First-principles data

r2SCAN run on tetragonal KBa2Ga2F11 (space group I4/mmm, tetragonal) finished: density = 4.20 g/cm³, energy above competing phases = 12 meV/atom, cohesive energy = 4.70 eV/atom
r2SCAN run on hexagonal Zr5TiN6 (space group P63/mcm, hexagonal) finished: density = 6.98 g/cm³, energy above competing phases = 32 meV/atom, cohesive energy = 7.07 eV/atom, states at Fermi level = 0.14 per eV per atom
r2SCAN run on hexagonal Sr3CrSe5 (space group P63/mcm, hexagonal) finished: density = 5.21 g/cm³, energy above competing phases = 97 meV/atom, cohesive energy = 4.11 eV/atom, states at Fermi level = 0.06 per eV per atom
r2SCAN run on tetragonal YNi3Si3 (space group I4/mmm, tetragonal) finished: density = 6.11 g/cm³, energy above competing phases = 3 meV/atom, cohesive energy = 5.33 eV/atom, states at Fermi level = 0.36 per eV per atom
r2SCAN run on monoclinic BiFeO (space group C2/m, monoclinic) finished: density = 8.58 g/cm³, energy above competing phases = 242 meV/atom, cohesive energy = 3.97 eV/atom, states at Fermi level = 0.30 per eV per atom
r2SCAN run on Li2SO4·H2O (space group P21) finished: density = 2.08 g/cm³, energy above competing phases = -2 meV/atom, cohesive energy = 4.24 eV/atom [lab value: density = 2.02 g/cm³ (specific gravity relative to water)]
r²SCAN+rVV10 run on Na3YBr6 (space group P21/c) finished: density = 3.70 g/cm³, energy above competing phases = 7 meV/atom, cohesive energy = 3.59 eV/atom
rev-vdW-DF2 run on trigonal Sb2Se (space group P-3m1, trigonal) finished: density = 6.15 g/cm³, energy above competing phases = 5 meV/atom, states at Fermi level = 0.06 per eV per atom
r²SCAN+rVV10 run on Cd8Se7S (space group F-43m) finished: density = 5.51 g/cm³, energy above competing phases = 3 meV/atom, cohesive energy = 2.77 eV/atom
r²SCAN+rVV10 run on orthorhombic C4N4Te (space group P212121, orthorhombic) finished: density = 2.71 g/cm³, energy above competing phases = 544 meV/atom, cohesive energy = 5.31 eV/atom
r2SCAN run on Sr2CdTeO6 (space group P21/c) finished: density = 6.18 g/cm³, energy above competing phases = -30 meV/atom, cohesive energy = 4.57 eV/atom
r2SCAN run on orthorhombic MnCo4Al3 (space group Pmmm, orthorhombic) finished: density = 6.71 g/cm³, energy above competing phases = 20 meV/atom, cohesive energy = 4.54 eV/atom, states at Fermi level = 0.33 per eV per atom
r2SCAN run on orthorhombic MgBeSe2 (space group Pna21, orthorhombic) finished: density = 3.71 g/cm³, energy above competing phases = 39 meV/atom, cohesive energy = 3.81 eV/atom
r2SCAN run on tetragonal MnGa2 (space group P4/mmm, tetragonal) finished: density = 6.59 g/cm³, energy above competing phases = 20 meV/atom, cohesive energy = 3.13 eV/atom, states at Fermi level = 0.50 per eV per atom
r2SCAN run on rhombohedral CoMnN2 (space group R-3m, rhombohedral) finished: density = 6.99 g/cm³, energy above competing phases = 143 meV/atom, cohesive energy = 4.54 eV/atom, states at Fermi level = 0.35 per eV per atom
r2SCAN run on orthorhombic CaMg4Au (space group Pmma, orthorhombic) finished: density = 3.86 g/cm³, energy above competing phases = 14 meV/atom, cohesive energy = 2.40 eV/atom, states at Fermi level = 0.39 per eV per atom
r2SCAN run on trigonal BaCaZn2Ge2 (space group P-3m1, trigonal), no spin finished: density = 5.15 g/cm³, cohesive energy = 3.08 eV/atom, states at Fermi level = 0.153 per eV per atom
r²SCAN+U run on MgV3O7 (space group Pnma) finished: density = 3.65 g/cm³, energy above competing phases = 30 meV/atom
r²SCAN+rVV10 run on orthorhombic CsLu2Cu3Se5 (space group Cmcm, orthorhombic) finished: density = 7.14 g/cm³, energy above competing phases = 6 meV/atom, cohesive energy = 4.53 eV/atom
r2SCAN run on Bi5Al2O12 (space group C2/m) finished: density = 8.57 g/cm³, energy above competing phases = 76 meV/atom, cohesive energy = 4.44 eV/atom, states at Fermi level = 0.30 per eV per atom
r2SCAN run on TlSbTe2 (space group R-3m) finished: density = 7.05 g/cm³, energy above competing phases = -24 meV/atom, cohesive energy = 2.54 eV/atom [lab value: density = 7.26 g/cm³]
r2SCAN run on NaAl(CO3)(OH)2 (space group Imma) finished: density = 2.45 g/cm³, energy above competing phases = -11 meV/atom, cohesive energy = 5.09 eV/atom [lab value: density = 2.436 g/cm³ (dawsonite, single crystal, measured density)]
vdW-DF-cx run on IrSbSe4 (space group Pnma) finished: density = 7.68 g/cm³, energy above competing phases = 90 meV/atom
r2SCAN run on rhombohedral Cs2AgAlF6 (space group R-3m, rhombohedral) finished: density = 4.92 g/cm³, energy above competing phases = -20 meV/atom, cohesive energy = 4.37 eV/atom